First-principles data

Sr2MgO2Br2 in #139 / r2SCAN+rVV10 / shear modulus: 36 GPa / Young's modulus: 87 GPa
GdBi7MnGe7Te20 in #8 / r2SCAN+rVV10 / density: 7.01 g/cm³ / energy above competing phases: 37 meV/atom / cohesive energy: 3.17 eV/atom
K2Cu3AlTe4 in #21, H interstitial / the study of a defect (r2SCAN, against HSE06's band edges) / defect's formation energy in mid-gap, under the growth that favours it: 1.52 eV
NiAu2In6 in #164 / DFT-r2SCAN / volume: 22 Å³/atom
NH4MgF3 in #140, face: (0 0 1) / r2SCAN, with faces that a learned potential relaxed and DFT didn't / formation energy of a 5 nm particle, from slabs that a learned potential relaxed and DFT didn't: -1.870 eV per atom
ordered Mg0.25Zn0.75Te in #215, (100) surface / DFT-r2SCAN / surface energy: 0.4 J/m2
InSe in #58 / DFT-r2SCAN / shear modulus: 18 GPa / Young's modulus: 43 GPa
TlVO3 in #11 / r2SCAN+U+rVV10 / volume: 16 Å³/atom